Computed values

Formula	Space group	Case	Method	Static dielectric constant κ	measured
BaSrAsSbO6	Cm	-	r2SCAN meta-GGA	38.6	-
Ba2Nb2O7	C2/m	+3% uniaxial strain along [010]	r2SCAN meta-GGA	8.1	-
Sr2CN2F2	P-3m1	-	DFT (PBEsol)	7.1	-
Ca2CO4	Pnma	cell parameters taken from Ca2SiO4	DFT (PBEsol)	18.6	-
cesium bismuth oxide Cs2Bi2O5	P1	ε = -2.25% along [100], all other strain components zero	DFT (PBEsol)	12.0	-
ZnSeF	C2	-	r2SCAN meta-GGA	6.2	-
potassium magnesium tin sulfide K2MgSnS4	I-42m	cell parameters taken from K2MgGeS4	r²SCAN+D3(BJ)-ATM	7.3	-
sodium indium oxide NaInO2	I-42d	-	r2SCAN meta-GGA	7.5	-
BaCdCO3F2	P63/m	-	r²SCAN+D4	15.3	-
LN-type ZnTiO3	-	+1.6% [1-100] uniaxial strain	r2SCAN meta-GGA	34.7	unstrained ZnTiO3 (ilmenite, R-3): static permittivity 19 (ceramic, microwave, 10 GHz)
10H-SiC	P3m1	-1% [0001] uniaxial strain	DFT (PBEsol)	10.6	unstrained SiC (phase not stated): static permittivity 9.7 (substrate material)
Cu2ZnSiS4	Pc	-0.75% (001) biaxial strain	r2SCAN meta-GGA	8.7	-
CuBC4N4	P-43m	ε = -4.5% along [001], all other strain components zero	DFT (PBEsol)	3.5	-
MgAgCl3	R-3	-	r2SCAN meta-GGA	8.1	-
GaAl4N5	Imm2	-	SG4	8.9	-
ordered NaSn0.5Ge0.5Cl3	R3	-	DFT (PBEsol)	10.7	-